Calculated properties

[DFT-r2SCAN] a-InGaZnO4 (low density, 5.53 g/cc), O atom (bonded to 1 Ga and 2 Zn; 2.78 Å from the defect) at interstitial H (charge -1; as H on metal; nearest metals In at 1.7 Å, Ga at 2.9 Å, In at 2.9 Å, Ga at 3.4 Å and Ga at 3.5 Å) (remark: such values missed their lab check; a learned potential made the glass; usually not the lowest form at this charge; includes a lasting rearrangement of the glass): C_Q (e²qQ/h) of ¹⁷O = 5.87 MHz, η (EFG) = 0.18
[PBE0-D3(BJ)//ωB97X-D3(BJ)] gaseous ZnMe(SiCl3), name: methyl(trichlorosilyl)zinc (remark: not checked against measurements): IP_vert = 9.27 eV, adiabatic IE = 8.74 eV, adiabatic electron affinity = 0.72 eV, E(neutral) − E(anion) at the anion's equilibrium geometry = 1.64 eV
[rev-vdW-DF2] V grown pseudomorphically on Al(110) (remark: the same calculation in r2SCAN+rVV10 missed its lab check on wetting; the program warned about an electronic state): binding energy per atom of the first monolayer relative to free atoms (positive = bound) = 4.49 eV
[RPBE//rev-vdW-DF2] dissociation of adsorbed H2 into 2 adsorbed H atoms on Rh(111) at an O precoverage of 11.9 nm⁻², cell cross-section 1.01 nm^2 (remark: not checked against measurements): reaction energy for separately adsorbed reactants and products = -0.20 eV
[a collision-limit estimate on ωB97M(2)//PBE0-D3(BJ)] gas-phase reaction Cu(nacnac)(C2H4) → Cu(nacnac) + C2H4, nacnac: N,N'-dimethyl-2,4-pentanediiminato (remark: not checked against measurements): maximum possible log10 k∞ at 200 °C, k∞ in s⁻¹ = 2.6, maximum possible log10 k∞ at 300 °C, k∞ in s⁻¹ = 5.3, maximum possible log10 k∞ at 400 °C, k∞ in s⁻¹ = 7.3
[LAK] Re3B (space group Cmcm), relaxed using the r2SCAN functional, a the shortest axis and b the longest: ρ₀λ product along a (constant mean free path approximation) = 7.31 ×10⁻¹⁶ Ω m², (ρ₀λ)_b, constant mean free path = 16.8 ×10⁻¹⁶ Ω m², resistivity–mean free path product for transport along c, constant-λ approximation = 8.13 ×10⁻¹⁶ Ω m², resistivity × mean free path (constant MFP, based on direction-averaged conductivity) = 9.39 ×10⁻¹⁶ Ω m²
[RPBE//r²SCAN+rVV10] AlF3 (amorphous), reaction Al(C2H5)2* + F* + C2H6(g) → Al(C2H5)3* + HF(g) at a top Al atom (originally bonded to 5 F), 1.39 nm^2 surface supercell (remark: not checked against measurements; a state may be metastable; one site of one small amorphous model): ΔE_uptake of the ligand = 3.38 eV
[optB88-vdW//rev-vdW-DF2] the reaction C2* → 2 C* on Al/Sc-terminated Al3Sc(111) precovered with 13.8 Al per nm², 1.16 nm² cell (remark: the same calculation in rev-vdW-DF2 missed its lab check on clean surfaces' barriers): energy barrier for the surface reaction from the adsorbed initial state = 0.32 eV, reverse activation barrier from the separately adsorbed products = 1.42 eV, E_TS(covered) − E_TS(clean), both relative to the gas phase = -0.55 eV